First-principles data

SrNiCu₂ (R3m, No. 160)
functional: GGA-PBEsol
C13: 20.53 GPa
C33: 107.0 GPa
C44: 13.02 GPa
direction-averaged Drude plasma frequency: 4.898 eV
ab-plane unscreened plasma frequency: 5.413 eV
Drude plasma frequency for light polarized along c: 3.655 eV

CsVOBrCl3 (P1)
functional: N12-SX
computed Eg^dir: 2.195 eV

NaCaLuH₆ (P6̄, No. 174)
functional: HSE
unit-cell edge length a: 5.768 Å
lattice parameter c: 3.401 Å
calculated density: 4.136 g cm⁻³
avg. NN distance rNN: 2.193 Å
shortest Na–neighbor distance in the first coordination shell: 2.226 Å
longest Na–X distance (X = first-shell neighbor): 2.226 Å

CsRb₃Sr₂Ca₂As₄ (Fmm2, No. 42), at 1.5 GPa
functional: r²SCAN
low-frequency dielectric constant: 11.2